Cd2ZnS3 (Cmc21) by r2SCAN => ΔHf -0.86 eV per atom
(C4H4N2)(C2I2) (P-1), (101) surface by r2SCAN+rVV10 => specific surface energy 0.12 J/m^2
triclinic CaAsP2 (1-10) surface (P-1, triclinic) by r2SCAN => specific surface energy 0.59 J/m^2
rhombohedral Ag2F3 (R-3c, rhombohedral) by r2SCAN => magnetic moment 0.20 μB per atom
LiSnCl3 (R3c) by the RPA on the volume (on r2SCAN's orbitals) => RPA atomic volume 24.52 Å³ per atom
tetragonal MgZnS2 (P-4m2, tetragonal) by r2SCAN => elastic shear modulus 27 GPa, modulus of elasticity 70 GPa
MgInAlS4 (I-4) by r2SCAN+rVV10 => elastic shear modulus 19 GPa, modulus of elasticity 49 GPa
Sr3N2 (Ia-3) by GW (G0W0@r2SCAN) => calculated bandgap 1.23 eV
orthorhombic perovskite lanthanum gallium oxide by a photovoltaic cell's simulation (drift-diffusion, with HSE06's gap and AMSET on r2SCAN's bands) => power conversion efficiency (PCE) under sunlight 0 %
cubic Mo3Ir (221) surface (Pm-3n, cubic) by r2SCAN => work function φ 4.33 eV
Y2Mo3Si4 (P21/c) by the RPA on the bulk modulus (on r2SCAN's orbitals) => RPA bulk modulus 155 GPa
tetragonal MgInAlTe4 (I-4, tetragonal) by r2SCAN+rVV10 => elastic shear modulus 16 GPa, modulus of elasticity 41 GPa
orthorhombic Mg5TeSe4 (Immm, orthorhombic) by the RPA on formation and cohesion (on r2SCAN's orbitals) => RPA atomization energy per atom 3.26 eV per atom, E_f (RPA) -1.41 eV per atom
orthorhombic barium silicide (001) surface (Pnma, orthorhombic) by r2SCAN => specific surface energy 0.48 J/m^2
tetragonal Ta4BeGa (P4/mcc, tetragonal) by r2SCAN => magnetic moment 0.00 μB per atom
tetragonal YPd4Al8 (I4/mmm, tetragonal) by BEEF-vdW => ρ_calc 5.66 g/cm^3, energy relative to competing phases 25 meV/atom, N(EF) 0.29 per eV per atom
orthorhombic YFe5B2 (Immm, orthorhombic) by PBEsol+DMFT at 600 K with a fixed double counting, paramagnetic => paramagnetic DMFT band gap 0.0 eV, effective mass enhancement from dynamical mean-field theory 3.17, Sommerfeld constant per formula unit calculated within DMFT 132.2 mJ/(mol K²), largest instantaneous local magnetic moment along one axis from DMFT 2.15 Bohr magnetons, largest long-lived local moment along one axis in paramagnetic DMFT 1.38 Bohr magnetons
La2CCl (R-3m) by r2SCAN+rVV10 => elastic shear modulus 36 GPa, modulus of elasticity 92 GPa
RbMnF4 (P21/c) by derived from the RPA on the spins' coupling (on r2SCAN+U's orbitals) => RPA stabilisation of the most favourable antiparallel state with respect to the ferromagnet 0.3 meV per magnetic atom
monoclinic Li2SrBr4 (C2/m, monoclinic) by r2SCAN+rVV10 => magnetic moment 0.00 μB per atom
trigonal SnTe5 (P-3m1, trigonal) by r2SCAN+rVV10 => ΔHf -0.03 eV per atom
tetragonal Mg3Rh5B2 (P4/mbm, tetragonal) by r2SCAN => magnetic moment 0.00 μB per atom
tetragonal CaIr2Si2 (I4/mmm, tetragonal), spin-restricted by r2SCAN => compression modulus 152 GPa
TeBr (C2/m), scheme: MBD, parts: chains by HSE06+TS (on r2SCAN+rVV10's structures) => HSE06+TS chain binding energy 147 meV/Å
Ca4MnO5 (I4/m) by HSE06 => calculated direct band gap 4.39 eV, ρ_calc 3.72 g/cm^3, energy relative to competing phases 24 meV/atom
monoclinic Dy2Tm3Ge4 (P2_1/c, monoclinic) by r2SCAN => ΔHf -1.00 eV per atom
triclinic V2Si2O7 (P-1, triclinic) by HSE06 => calculated direct band gap 3.25 eV
tetragonal La5AgS8 (211) surface (I-4, tetragonal) by r2SCAN => specific surface energy 0.63 J/m^2
hexagonal pentanickel tetraphosphide (P6_3mc, hexagonal) by r2SCAN => ΔHf -0.50 eV per atom
tetragonal trinickel phosphide (001) surface (I-4, tetragonal), spin-restricted by r2SCAN => specific surface energy 1.92 J/m^2
rhombohedral BaSr2(PO4)2 (R-3m, rhombohedral) by r2SCAN0 => magnetic moment 0.00 μB per atom
orthorhombic Li2MnH4 (Cmmm, orthorhombic) by r2SCAN => ΔHf -0.25 eV per atom